| Compound | Symmetry | System | Functional | Remark | Result |
|---|---|---|---|---|---|
| Pd5PtGeSi2 | Amm2 | - | HSE12s | - | density of states within about 0.2 eV of the Fermi level 0.164 states/eV per atom |
| SnNiSc (10-10) | P-62m | slab thickness = 18.5 Å | PBEsol | - | density of states within about 0.2 eV of the Fermi level 0.520 states/eV per atom |
| SnLa5Te4 (110) | I4/m | slab thickness = 14.4 Å | mBEEF | - | density of states within about 0.2 eV of the Fermi level 0.614 states/eV per atom |
| Si2Te3 | P-31m | - | MS-PBEl | - | density of states within about 0.2 eV of the Fermi level 0.352 states/eV per atom |
| Ni4PtCo2 (100) | Imm2 | slab thickness = 3.8 Å | WC | - | density of states within about 0.2 eV of the Fermi level 1.451 states/eV per atom; spin polarisation near the Fermi level -75.27 %; largest spin moment on one atom 2.024 μB |
| Co5Ni | P-62m | (10-10) surface, 14.8 Å film | BEEF-vdW | - | density of states within about 0.2 eV of the Fermi level 0.974 states/eV per atom; spin polarisation near the Fermi level -71.27 %; largest spin moment on one atom 1.892 μB |
| Au4RhSc5 (110) | P4/mmm | slab thickness = 9.4 Å | MS0 | doubtful | density of states within about 0.2 eV of the Fermi level 0.674 states/eV per atom |
| Zn2Ag6Au | - | thin (110)-oriented layer, ~11 Å thick, indexed on the ordered crystal's axes | HISS | - | density of states within about 0.2 eV of the Fermi level 0.187 states/eV per atom |
| ZnRhSb | F-43m | - | PBEsol | - | density of states within about 0.2 eV of the Fermi level 0.543 states/eV per atom; mean Fermi velocity 7.816 10⁵ m/s; shear modulus (Hill average) 21.32 GPa; Young's modulus (Hill average) 60.51 GPa; elastic constant C11 146.7 GPa; elastic constant C12 113.0 GPa |
| IrMgGe (10-10) | P-62m | slab thickness = 22.8 Å | r²SCAN | - | density of states within about 0.2 eV of the Fermi level 0.398 states/eV per atom |
| Nb3Ti2N5 (001) | C2/m | slab thickness = 14.5 Å | r²SCAN+D3(BJ)-ATM | - | density of states within about 0.2 eV of the Fermi level 0.368 states/eV per atom |
| NiPt2 (001) | I4/mmm | slab thickness = 16.5 Å | rVV10 | - | density of states within about 0.2 eV of the Fermi level 1.329 states/eV per atom; spin polarisation near the Fermi level -49.16 %; largest spin moment on one atom 0.936 μB; orbital moment of the most magnetic element 0.015 μB |
| NiCa2 (010) | Pnma | slab thickness = 3.9 Å | HSE06 | - | density of states within about 0.2 eV of the Fermi level 0.564 states/eV per atom |
| InMg2SrGe (100) | I4mm | slab thickness = 6.8 Å | r²SCAN | - | density of states within about 0.2 eV of the Fermi level 0.440 states/eV per atom |
| OsCs2Cl5Br | I4mm | - | r²SCAN | doubtful: the cell's symmetry or starting geometry may have kept it from a lower structure | density of states within about 0.2 eV of the Fermi level 0.538 states/eV per atom; spin polarisation near the Fermi level -100 % |
| NiPtCo4 (110) | Pmm2 | slab thickness = 4.1 Å | HSE06 | - | density of states within about 0.2 eV of the Fermi level 0.310 states/eV per atom; spin polarisation near the Fermi level -10.31 %; largest spin moment on one atom 2.235 μB |